Simulation summary

r2SCAN+U gives the (110) surface of MnV2O4 [I41/a] (ending in half a plane of Mn over 2 O) an outer atoms move out from slab middle (Mn) of -0.78 Å.

r²SCAN predicts that a neutral missing Ge atom (v_{Ge}) in HfGeTe [P4/nmm] (Ge-rich) has a unrelaxed formation energy of 2.03 eV.